Calculated properties

According to transition-state theory with Eckart tunneling on PBE0-D3(BJ)//ωB97X-D3(BJ), the gas-phase ligand-exchange reaction Rh(CH2CHCH2)3 + AlH3 → RhH(CH2CHCH2)2 + AlH2(CH2CHCH2) (remark: not checked against measurements; one step's saddle wasn't found in DFT; overstated, as the saddle lies below the reactants; the pair may be trapped as a complex) has a log₁₀[k∞(100 °C)/(cm³ molec⁻¹ s⁻¹)] of -12.0, a log₁₀[k∞(200 °C)/(cm³ molec⁻¹ s⁻¹)] of -12.4, a log₁₀[k∞(300 °C)/(cm³ molec⁻¹ s⁻¹)] of -12.6 and a log₁₀[k∞(400 °C)/(cm³ molec⁻¹ s⁻¹)] of -12.8. According to r2SCAN+rVV10 + transition-state theory with a kT/h prefactor, normal Si-O bond near the interface of a-SiO2 on a-InGaZnO4 (0.4 Å into the amorphous InGaZnO4 from interface 1, total charge 0, reaction: Si-O + H2 → Si-H + H-O) (remark: one path at one site in one model; not checked against measurements) has a decadic logarithm of the forward rate constant in 1/s, corrected for zero-point energy, at 125 °C of -8.9, a decadic logarithm of the forward rate constant in 1/s, corrected for zero-point energy, at 400 °C of 0.2, a log10 of the reverse-reaction rate per second with zero-point vibrational energy correction, 125 °C of -8.6 and a log10 of the reverse-reaction rate per second with zero-point vibrational energy correction, 400 °C of 0.4.